When the band of the rock of CH3 bonded to N (mixed with the antisymmetric deformation of CH3 bonded to N; the highest in wavenumber of 3 such; one mode per cell) at the reacting site before the step O-H* + (O)2Hf(C5H5)(NMe2)* → (O)3Hf(C5H5)* + HNMe2 (earlier: HfCp(NMe2)3 binds at O-H and loses NMe2 as HNMe2, then the grafted group loses NMe2 as HNMe2 to another O-H) on amorphous SiO₂ slab bearing 4.1 OH per square nanometer of surface (1.5 nm² per periodic cell) is calculated with r2SCAN+rVV10 (remark: such values missed their lab check in r2SCAN+rVV10; one small patch, and a learned potential made the glass), the harmonic wavenumber is 1278 cm-1.